Q: What does PBEsol give for the band of the umbrella of CH3 bonded to Si (3 modes per cell) at the reacting site after the step O-H* + SiMe3Cl → O-SiMe3* + HCl on amorphous SiO2 with 4.1 OH/nm² (1.5 nm² surface cell) (remark: not checked against measurements; one small patch, and a learned potential made the glass; the product may have lower forms)?
A: The absolute IR intensity A per cell (E-field perpendicular to the surface) is 48 km/mol.

Q: What does PBEsol give for the band of the scissor of SiH2 bonded to Ge and Si (mixed with the scissor of SiH2 bonded to Si; one mode per cell) at the reacting site after the step Si2H6(g) → Si2H5* + H* (at the two atoms of one dimer (bare Si and bare Ge)) on silicon (001) (clean, 2x1 reconstruction) (2.4 nm² surface cell) (remark: not checked against measurements; the product may have lower forms; rough, from few k-points)?
A: The infrared band strength per cell, summed over the two in-plane axes is 76 km/mol.

Task: estimate the PBEsol result for the band of the O-H stretch of OH bonded to two Al (the higher in wavenumber of 2 such; 2 modes per cell) at the reacting site before the step O-H* + HfCl4 → O-HfCl3* + HCl on hydroxylated α-Al2O3(0001) (15.3 bridging OH/nm²) (1.4 nm² surface cell) (remark: not checked against measurements).
Answer: absolute IR intensity A per cell (E-field perpendicular to the surface) 23 km/mol

Task: estimate the PBEsol result for the band of the C-O stretch of CO bonded to Mo (the higher in wavenumber of 2 such; one mode per cell) at the reacting site after the step Mo(CO)6 → Mo(CO)5* + CO on hydroxylated (-111)-oriented monoclinic HfO2 surface with 2.3 × 10¹⁴ terminal and 2.3 × 10¹⁴ bridging OH per cm² (1.3 nm² surface cell) (remark: not checked against measurements; the product may have lower forms; rough, from few k-points).
Answer: infrared band strength per cell, summed over the two in-plane axes 97 km/mol

Task: estimate the PBEsol result for the band of the N-Si stretch of SiH3 bonded to N (mixed with the Si-N stretch of NH bonded to two Si; one mode per cell) at the reacting site after the step N-H* + SiH3(NiPr2) → N-SiH3* + HNiPr2 on β-Si3N4(0001) with 6.0 NH2/nm² and 6.0 NH/nm² (1.5 nm² surface cell) (remark: not checked against measurements; the product may have lower forms).
Answer: absolute IR intensity A per cell (E-field perpendicular to the surface) 110 km/mol